Calculated properties

[PBE0-D3(BJ)//ωB97X-D3(BJ)] gaseous ZrCl2Br2, name: dibromodichlorozirconium (remark: not checked against measurements): first adiabatic ionization energy = 10.31 eV, electron affinity (vertical) = 1.23 eV, adiabatic electron affinity (EA_a) = 1.69 eV, first VDE of the corresponding monoanion = 2.20 eV
[ωB97M-V//ωB97X-D3(BJ)] gaseous WCl4(AsH3), name: (arsine)tetrachlorotungsten (remark: not checked against measurements): first adiabatic ionization energy = 7.88 eV
[ωB97M-V//ωB97X-D3(BJ)] gaseous CH2BrI, name: bromoiodomethane (remark: not checked against measurements): adiabatic ionization energy (rearranged cation) = 9.47 eV, adiabatic electron affinity EA_ad (anion fragments into a weakly bound complex) = 1.13 eV
[CCSD(T)//ωB97X-D3(BJ)] gaseous MoF4(OH), name: tetrafluoro(hydroxo)molybdenum (remark: not checked against measurements; a structure keeps a stray imaginary mode): first adiabatic ionization energy = 9.58 eV
[r2SCAN-D4//ωB97X-D3(BJ)] gaseous MoCp2Me, name: bis(cyclopentadienyl)(methyl)molybdenum (remark: not checked against measurements; a ground state's spin is unsure): first adiabatic ionization energy = 5.76 eV
[r2SCAN-D4//ωB97X-D3(BJ)] gaseous CuCl(C2H4), name: chloro(ethylene)copper (remark: not checked against measurements; the double hybrid and the other functionals disagree): first adiabatic ionization energy = 9.32 eV
[r2SCAN-D4//ωB97X-D3(BJ)] gaseous CH3CF=CH2, name: 2-fluoropropene: first adiabatic ionization energy = 9.23 eV
[r2SCAN-D4//ωB97X-D3(BJ)] gaseous BCl3(PH3), name: trichloro(phosphine)boron (remark: not checked against measurements; DFT may falsely share the charge between the ion's pieces): adiabatic ionisation energy (cation relaxes to weakly associated fragments) = 9.23 eV